Simulation summary

[r2SCAN] diamond cubic Si (Fd-3m), Pt on Si's site next to interstitial F, net spin 0 μB at charge +1 and 1 μB at charge 0, in a metastable form at charge 0 (remark: it has rearranged away from the named sites; such values missed their lab check): reorganization energy in charge state +1, from the optimized geometry of charge state 0 = 0.07 eV, Huang–Rhys factor in charge state +1, starting from the geometry of charge state 0 = 4.5, energy of the effective phonon mode at charge +1, 1D configuration coordinate for the +1/0 transition = 15 meV, reorganization energy in charge state 0, from the optimized geometry of charge state +1 = 0.03 eV, Huang–Rhys factor in charge state 0, starting from the geometry of charge state +1 = 2.5, energy of the effective phonon mode at charge 0, 1D configuration coordinate for the +1/0 transition = 13 meV
[DD-r²SCAN] AlN, substitutional Cl on the N site (ClN), spin state with total moment 0 μB for defect charge +2 and 1 μB for defect charge +1 (remark: such values missed their lab check): reorganization energy in charge state +2, from the optimized geometry of charge state +1 = 1.48 eV, Huang–Rhys factor in charge state +2, starting from the geometry of charge state +1 = 25, energy of the effective phonon mode at charge +2, 1D configuration coordinate for the +2/+1 transition = 54 meV, energy of the effective phonon mode at charge +1, 1D configuration coordinate for the +2/+1 transition = 58 meV, emission linewidth at 0 K for hole capture by the +1 charge state = 0.70 eV
[r2SCAN] monoclinic HfO2, W–Si complex (WHf–SiHf), spin state with total moment 0 μB for defect charge +2 and 1 μB for defect charge +1 (remark: such values missed their lab check): reorganization energy in charge state +2, from the optimized geometry of charge state +1 = 0.84 eV, Huang–Rhys factor in charge state +2, starting from the geometry of charge state +1 = 15, energy of the effective phonon mode at charge +2, 1D configuration coordinate for the +2/+1 transition = 46 meV, reorganization energy in charge state +1, from the optimized geometry of charge state +2 = 0.84 eV, Huang–Rhys factor in charge state +1, starting from the geometry of charge state +2 = 16, energy of the effective phonon mode at charge +1, 1D configuration coordinate for the +2/+1 transition = 45 meV